Calculated properties

[HSE] a Ga vacancy near the interface of amorphous HfO2 on amorphous InGa3Zn2O8, 3.0 Å into the amorphous InGa3Zn2O8 from interface 1 (remark: one site in one model; a metastable level; the defect moves or rebonds away from this site; includes a wider rearrangement of the stack; this method missed its lab check): E(+2/+1) − E_V, with E_V of amorphous InGa3Zn2O8 = 1.21 eV
[HISS] O-vacancy defect near the interface of an amorphous Al2O3 film on amorphous InGa3Zn2O8, 5.0 Å into the amorphous InGa3Zn2O8 from interface 2, at a site bonded to 2 Ga + 2 Zn (remark: one site in one model; the glass itself may hold the carrier; not converged with the cell's size; a lower structure may be missing; the same calculation in HSE06 missed its lab check): E(+2/0) − E_V, with E_V of amorphous InGa3Zn2O8 = 3.60 eV